Computed values

Pt1 Ru1 Sn2 Ta2 in I$\bar{4}$2d, Sn vacancy (V$_{Sn}$) / r2SCAN with HSE06 band edges (remark: further charges may be stable) / (1+/0) charge transition level above the VBM: 0.62 eV / (1+/0) charge transition level below the CBM: 0.83 eV / (0/1−) charge transition level above the VBM: 0.85 eV / (0/1−) charge transition level below the CBM: 0.60 eV / (1−/2−) charge transition level above the VBM: 0.97 eV / (1−/2−) charge transition level below the CBM: 0.47 eV
Cu3 Nb1 S2 Se2 in Cmm2, Cu on the Nb site (Cu$_{Nb}$) / hybrid DFT (HSE06) / (0/1−) charge transition level above the VBM: 0.69 eV / (0/1−) charge transition level below the CBM: 1.63 eV / (1−/2−) charge transition level above the VBM: 1.77 eV / (1−/2−) charge transition level below the CBM: 0.54 eV